Calculated properties

Within vdW-DF-C09, In5AlAs2P4 (No. 1) (remark: doubtful: it includes the strain energy of another functional's geometry) is found to have a ΔH_mix relative to In5AlAs6 (R3) and In5AlP6 (R3) of 2.526 meV atom⁻¹.